Calculated properties

SiC (space group Pmc21), element: Si; r2SCAN, with a core hole; average Si 2p3/2 core-electron binding energy (CEBE) in the core-hole approach: 99.23 eV; maximum Si 2p3/2 BE difference between sites: 0.08 eV
orthorhombic ZnSiN2 (space group Pna21), element: Si; r2SCAN, with a core hole; average Si 2p3/2 core-electron binding energy (CEBE) in the core-hole approach: 99.38 eV; maximum Si 2p3/2 BE difference between sites: 0.00 eV